1. orthorhombic PtCo4Ni3 in Pmm2: DFT-HSE06 density of states within about 0.2 eV of the Fermi energy 0.335 states/eV per atom, spin polarization P close to the Fermi level -37.12 %, maximum spin magnetic moment on a single atom 2.365 μ_B
2. Ir2Cu3Al3 in P3m1, +1.5% biaxial strain in the (0001) plane: AM05+SOC density of states within about 0.2 eV of the Fermi energy 0.328 states/eV per atom
3. NbW7 in P4/mmm, +1.2% uniaxial strain along [110]: DFT (LDA) density of states within about 0.2 eV of the Fermi energy 0.381 states/eV per atom
4. rhombohedral WTi2Mo2C5 in R3m: vdW-DF-cx density of states within about 0.2 eV of the Fermi energy 0.483 states/eV per atom
5. tetragonal CaPdAgSi2 in I-4m2: DFT-r2SCAN density of states within about 0.2 eV of the Fermi energy 0.406 states/eV per atom
6. In2Al3NSb4 in R3m, on the lattice of In2Ga3NSb4: WC density of states within about 0.2 eV of the Fermi energy 0.161 states/eV per atom
7. BaIrRh2In4 in R-3m: DFT-PBEsol density of states within about 0.2 eV of the Fermi energy 0.522 states/eV per atom, G_VRH 41.76 GPa, isotropic Young's modulus in the Voigt–Reuss–Hill (VRH) scheme 106.1 GPa, elastic constant C11 178.2 GPa, elastic constant C12 68.61 GPa, elastic constant C13 40.64 GPa
8. rhombohedral TaSe2 in R-3m, +2.4% uniaxial strain along [1-100]: MS1 density of states within about 0.2 eV of the Fermi energy 0.560 states/eV per atom, average Fermi velocity 4.883 10⁵ m/s
9. tetragonal Co5CuAl4 in P4/mmm: DFT-PBEsol density of states within about 0.2 eV of the Fermi energy 0.678 states/eV per atom, spin polarization P close to the Fermi level -37.33 %, maximum spin magnetic moment on a single atom 0.380 μ_B
10. rhombohedral HfInTe2 in R-3m: DFT (LDA) density of states within about 0.2 eV of the Fermi energy 0.589 states/eV per atom, average Fermi velocity 5.433 10⁵ m/s
11. tetragonal Pd7In in I4/mmm, at 7.5 GPa: DFT-r2SCAN density of states within about 0.2 eV of the Fermi energy 1.131 states/eV per atom
12. tetragonal ZrPd2Cu in I4/mmm, -1.5% biaxial strain in the (110) plane: DFT-PBEsol density of states within about 0.2 eV of the Fermi energy 0.383 states/eV per atom, average Fermi velocity 5.234 10⁵ m/s, strain-induced change in total energy 7.700 meV per atom, average in-plane stress (σ_xx + σ_yy)/2 (tensile > 0) -5.391 GPa
13. tetragonal Ta2RuGe2 in P4/mbm, on the lattice of Hf2RuGe2: BEEF-vdW density of states within about 0.2 eV of the Fermi energy 0.471 states/eV per atom
14. Ag9Cu in P4/m: MVS density of states within about 0.2 eV of the Fermi energy 0.263 states/eV per atom
15. tetragonal Pd3NiAu2 in P4/mmm, on the lattice of Pd3NiCu2: PBEsol+SOC density of states within about 0.2 eV of the Fermi energy 0.884 states/eV per atom, maximum spin magnetic moment on a single atom 0.578 μ_B, largest absolute orbital contribution to an atom's magnetic moment 0.051 μ_B
16. tetragonal FeTi2Si2 in P4/mbm, +1.5% biaxial strain in the (100) plane: PBEsol+SOC density of states within about 0.2 eV of the Fermi energy 0.676 states/eV per atom, maximum spin magnetic moment on a single atom 0.866 μ_B, largest absolute orbital contribution to an atom's magnetic moment 0.014 μ_B